With DFT-r2SCAN, we obtain for a (0001) slab of CoNi in #166 (slab thickness = 8.0 Å) a net spin moment of 1.31 μ_B/atom. With DFT-PBEsol, we obtain for Co3Cu5 in P2/m a net spin moment of 0.58 μ_B/atom. With DFT-PBEsol, we obtain for DyAgTe2 in #113 a net spin moment of 1.23 μ_B/atom. With DFT-PBEsol, we obtain for a film, in (101) orientation, of Sc5Cu4Al (~13 Å thick ({510} of the parent cubic lattice), outermost Cu replaced by Au) a net spin moment of 0.00 μ_B/atom. Calculations on the (010) surface of NiCu5 in Amm2 (3.8 Å film) with vdW-DF2 yield a net spin moment of 0.06 μ_B/atom. Calculations on a (110) film of CoFe (about 8 Å thick, with Ru for the outermost Fe) with DFT-PBEsol yield a net spin moment of 1.90 μ_B/atom. Calculations on a (001) slab of NaCrF6 in #225 (slab thickness = 4.1 Å) with DFT-PBEsol yield a net spin moment of 0.12 μ_B/atom. Calculations on the (010) surface of NiWO4 in P21/c (9.3 Å film) with vdW-DF-cx yield a net spin moment of 0.33 μ_B/atom. With DFT-PBEsol, we obtain for NdSbTe in #129 a net spin moment of 1.03 μ_B/atom. With DFT-HSE06, we obtain for a film, in (110) orientation, of Fe5CoNi4 (thickness ≈ 8 Å, indexed as {310} in the underlying tetragonal cell, Pd substituted for the outermost Fe) a net spin moment of 1.79 μ_B/atom. Calculations on HfZr2Co3 in #164 with DFT-PBEsol (remark: doubtful: the cells may be in different spin or electronic states, so their differences needn't come from the stated change) yield a net spin moment of 0.01 μ_B/atom. Calculations on NiCo2Pd in P3m1 with HSE12s yield a net spin moment of 1.18 μ_B/atom. Calculations on a film, in (0001) orientation, of Rh2Co (t_film ≈ 13 Å, surface ∥ parent {111}_cubic) with DFT-r2SCAN yield a net spin moment of 0.82 μ_B/atom. Calculations on the (100) surface of SrCo2Ga2 in I4/mmm (6.2 Å film) with DFT (LDA) yield a net spin moment of 0.29 μ_B/atom. With DFT-HSE06, we obtain for the (10-10) surface of TiCu2 in P63/mmc (8.3 Å film) a net spin moment of 0.64 μ_B/atom. Calculations on a 2D form of MnV2S6 in #12 (1-layer-thick film) with DFT (LDA) yield a net spin moment of 0.00 μ_B/atom. With DFT-PBEsol, we obtain for RhPdNiAl in #216 a net spin moment of 0.19 μ_B/atom. With DFT-PBEsol, we obtain for the (110) surface of TiFe2Rh in F-43m (6.2 Å film) (remark: doubtful) a net spin moment of 1.14 μ_B/atom. Calculations on LaYMo2O8 in I-4m2 with MS0 yield a net spin moment of 0.17 μ_B/atom. Calculations on a (101) film of Fe2Co2Pd (about 11 Å thick (on the ordered crystal's own axes), with Mn for the outermost Co) with DFT-r2SCAN yield a net spin moment of 2.18 μ_B/atom. With DFT-r2SCAN, we obtain for Al4Co4Ni4CuAg3 in #71 a net spin moment of 0.29 μ_B/atom. With DFT-PBEsol, we obtain for Pd2Ni3 in #6 a net spin moment of 0.54 μ_B/atom. Calculations on a (11-20) slab of Co6PdNi in #156 (slab thickness = 6.3 Å) with BEEF-vdW yield a net spin moment of 1.46 μ_B/atom. Calculations on a (101) slab of CaLaCo4P4 in #123 (slab thickness = 3.5 Å) with DFT-r2SCAN yield a net spin moment of 0.33 μ_B/atom.